Calculated properties

1. Nd$_{2}$EuVSe$_{6}$ (P2$_{1}$2$_{1}$2): r2SCAN (remark: 4f moments left out; the magnetic order is undecided) magnetic moment 0.80 Bohr magnetons per atom
2. Sn$_{2}$TaO$_{6}$ (P$\bar{3}$): r²SCAN+rVV10 magnetic moment 0.00 Bohr magnetons per atom
3. Ca$_{3}$MoO$_{5}$ (P2$_{1}$): r2SCAN magnetic moment 0.00 Bohr magnetons per atom
4. CBi$_{2}$ (Pc): r²SCAN+rVV10 magnetic moment 0.00 Bohr magnetons per atom
5. Co$_{3}$Al (P4/mmm): r2SCAN magnetic moment 1.21 Bohr magnetons per atom
6. TiP (Fm-3m): r²SCAN+rVV10 magnetic moment 0.00 Bohr magnetons per atom
7. Hf$_{2}$Ta$_{4}$VW$_{6}$ (Cm): r2SCAN (remark: the magnetic order is undecided) magnetic moment 0.03 Bohr magnetons per atom
8. SrAlSi$_{5}$O$_{2}$N$_{7}$ (P1): r²SCAN+rVV10 magnetic moment 0.00 Bohr magnetons per atom
9. Cr$_{4}$GaGeC$_{2}$ (P$\bar{6}$m2): r2SCAN magnetic moment 0.04 Bohr magnetons per atom
10. Pd$_{6}$Cu$_{2}$Au (P4$_{2}$/mnm): r2SCAN magnetic moment 0.00 Bohr magnetons per atom
11. Zn$_{2}$OS (Pna2$_{1}$): r²SCAN+rVV10 magnetic moment 0.00 Bohr magnetons per atom
12. ScIn$_{3}$O$_{6}$ (P1): r2SCAN magnetic moment 0.00 Bohr magnetons per atom
13. SrAlO$_{2}$F (P2$_{1}$/m): r2SCAN magnetic moment 0.00 Bohr magnetons per atom
14. MnFeSi$_{5}$ (Cmmm): r2SCAN magnetic moment 0.00 Bohr magnetons per atom
15. Cs3NiO2 (P42/mnm): r2SCAN (remark: the magnetic order is undecided) magnetic moment 0.17 Bohr magnetons per atom
16. Ga$_{2}$MoSe$_{6}$ (P2$_{1}$/c): r²SCAN+rVV10 magnetic moment 0.00 Bohr magnetons per atom